Zr₃Ti₂Pt₃ (space group P6₃/mcm) by mTASK -> density of states within about 0.4 eV of the Fermi level 0.721 states/eV per atom
Sr₂CuZn₇ (space group C222) by BEEF-vdW -> density of states within about 0.4 eV of the Fermi level 0.514 states/eV per atom